DFT results

| Compound | Symmetry | Case | Method | Remark | Result |
|---|---|---|---|---|---|
| bare (0001) face of ruthenium | - | reaction HfCp2Cl2 → Hf(C5H5)2Cl* + Cl* (HfCp2Cl2 = dichlorobis(cyclopentadienyl)hafnium) at a full inhibitor layer of acetic acid (bound by AcOH → C2H3O2* + ½ H2; 7.6 per nm²), less one molecule per cell,, 1.57 nm² cell | rev-vdW-DF2//r2SCAN+rVV10 | not checked against measurements; a product has no bond to the surface, and might desorb | reaction energy to the adsorbed products, relative to the separated reactants 0.08 eV |
| TiB2 | P6/mmm | O trapped at a vacancy of B, O next to 1 B, including the vacancy's formation, O taken from H2O with release of H2, removed B referred to the pure element | RPBE on rescaled r2SCAN geometries | not checked against measurements | dissolution energy neglecting zero-point vibrations 5.09 eV; E_sol incl. r2SCAN ZPE 4.89 eV |
| vacuum-separated HfO₂ (112) slab containing 8 cation planes and constructed from the tetragonal structure (space group P42/nmc) | - | indexed on a 3.6 × 3.6 × 5.2 Å cell, at +3% biaxial strain, bare | r2SCAN+rVV10 | this method missed its lab check; the film left that phase as it relaxed, and what it became depends on the search | bulk-referenced out-of-plane strain between cation planes 1 and 2 (labeled from the surface, two-face average) 34.7 %; bulk-referenced out-of-plane strain between cation planes 2 and 3 (labeled from the surface, two-face average) -22.2 %; bulk-referenced out-of-plane strain between cation planes 3 and 4 (labeled from the surface, two-face average) 35.3 %; bulk-referenced out-of-plane strain between cation planes 4 and 5 (labeled from the surface, two-face average) -21.1 % |
| displacement of one H₂O from [Ni(H₂O)₆]²⁺(aq) by C₂F₃O₂⁻(aq) to form [Ni(C₂F₃O₂)(H₂O)₅]⁺(aq) | - | ligand, in any protonation state: trifluoroacetate | ωB97M-V/SMD//B3LYP-D4 with 12 explicit outer waters | this method missed its lab check; the method's mean absolute error on like measurements is 1.8 log units | log10 K_assoc at T = 25 °C 2.6; standard free energy of reaction (ΔG°_r, 25 °C) -15.1 kJ/mol |
| fcc rhodium (111) surface with 4.0 oxygen atoms per square nanometer, deposited at random sites and annealed | - | mean of 2 samples, 100 Å² surface cell | PBEsol + Boltzmann transport | the same calculation in r2SCAN missed its lab check | diffusivity of surface scattering, 1 - p (0 if perfectly specular) 0.895; one surface's contribution to (ρ − ρ0)d in a thick film 4.67 μΩ cm nm |
| gaseous ZrCl3(OSiMe3) | - | name: trichloro(trimethylsiloxo)zirconium | B2GP-PLYP-D3(BJ)//ωB97X-D3(BJ) | not checked against measurements | vertical IP 10.71 eV; adiabatic IE 9.58 eV; vertical electron affinity EA_v 0.16 eV; electron affinity E(optimized neutral) − E(optimized anion) 1.00 eV; vertical detachment energy of the anion 1.92 eV |
| Ni–F bond scission on electron attachment to gas-phase NiF giving Ni⁻ and neutral F | - | - | CCSD(T)//ωB97X-D3(BJ) | not checked against measurements | 0 K thermochemical threshold energy 3.30 eV |
| borophosphosilicate glass with three B and two P to 14 Si (modelled as Si28B6P4O75) | - | reaction P-O + H2O → P-OH + H-O of one molecule with one P-O bond, at one 1.58 Å bond picked for a low product, with the attacked P bonded to 4 O, and the leaving O to 1 P and 1 Si at an angle of 122° to the bond | r2SCAN+rVV10 | not checked against measurements; the glass is a bond-switching model | initial-state energy (molecule next to the bond) referenced to the free gas and the bare glass -0.62 eV |